First-principles data

Li₄TbDy₃Te₈ [R3̄m]
functional: r2SCAN+rVV10 shifted to the HSE06 gap
n(E ⊥ c) at 589 nm: 3.27
c-axis refractive index at 589 nm: 3.00

(C₆H₈N₂)(C₆Br₂F₄) [P1̄]
functional: r2SCAN+rVV10 shifted to the HSE06 gap
index of refraction at 26° to the a-axis for a wavelength of 589 nm: 1.65
refractive index for 589 nm light polarised at an angle of 39° to the b-axis: 1.72
589 nm refractive index for polarization 37° off the c-axis: 1.98

K₃Bi₂(AsO₄)₃ [C2/c]
functional: r2SCAN shifted to the HSE06 gap with spin–orbit coupling
589 nm refractive index for polarization 36° off the c-axis: 1.91
nb(589 nm): 1.93
index of refraction at 11° to the a-axis for a wavelength of 589 nm: 1.93

Fe₃IBr₇ [P1]
functional: r2SCAN+U+rVV10 shifted to the HSE06 gap
index of refraction along a at a wavelength of 589 nm: 2.65
refractive index for 589 nm light polarised at an angle of 16° to the b-axis: 2.96
589 nm refractive index for polarization 45° off the c-axis: 3.03

Rb₂Zr(IO₃)₆ [R3̄]
functional: r2SCAN shifted to the HSE06 gap
n(E ⊥ c) at 589 nm: 1.97
c-axis refractive index at 589 nm: 2.06

Ca₅Sn₂N₆ [C2/m]
functional: r2SCAN shifted to the HSE06 gap
index of refraction at 33° to the a-axis for a wavelength of 589 nm: 2.41
nb(589 nm): 2.56
589 nm refractive index for polarization 36° off the c-axis: 2.56

Ra₃MgNb₂O₉ [P3̄m1]
functional: r2SCAN shifted to the HSE06 gap
n(E ⊥ c) at 589 nm: 2.18
c-axis refractive index at 589 nm: 2.15

Fr₂TlTaO₄ [Imm2]
functional: r2SCAN+rVV10 shifted to the HSE06 gap
index of refraction along a at a wavelength of 589 nm: 1.94
nb(589 nm): 1.93
c-axis refractive index at 589 nm: 1.92

LiLaTiO₄ [P4/nmm]
functional: r2SCAN shifted to the HSE06 gap
n(E ⊥ c) at 589 nm: 2.10
c-axis refractive index at 589 nm: 2.12

ZnMnTi2O6 [R3]
functional: r2SCAN+U shifted to the HSE06 gap
n(E ⊥ c) at 589 nm: 2.37
c-axis refractive index at 589 nm: 2.23

C26H18Cl6N2O2 [P-1]
functional: r2SCAN+rVV10 shifted to the HSE06 gap
589 nm refractive index for polarization 42° off the c-axis: 1.61
refractive index for 589 nm light polarised at an angle of 6° to the b-axis: 1.94
index of refraction at 36° to the a-axis for a wavelength of 589 nm: 2.65

SrGeRuO₅ [C2/c]
functional: r2SCAN shifted to the HSE06 gap
refractive index at 589 nm normal to the bc plane: 2.11
nb(589 nm): 2.16
c-axis refractive index at 589 nm: 3.51